Calculated properties

| Compound | Case | Method | Remark | E_mix (reference: BiSbS3 and BiSbSe3 sheets of the same type) [meV per atom] |
|---|---|---|---|---|
| BiSbSeS2 | sheet | LAK | doubtful: it includes the strain energy of another functional's geometry | 4.335 |